DFT results

C replacing Al in wurtzite AlN (P63mc, #186) (Cs-symmetric defect, net charge +2) was studied in HSE06 at r2SCAN's lattice, where its mean C–N distance (defect C to 3 N neighbours) equals 1.409 angstrom.